We ran DFT (PBEsol) on the polar o-phase of Hf0.75Zr0.25O2 (Pca2₁) (zero pressure, one Hf24Zr8O64 SQS) (remark: not checked against measurements) and found that its arithmetic mean of the Voigt and Reuss bulk moduli is 218 GPa and its GH is 111 GPa.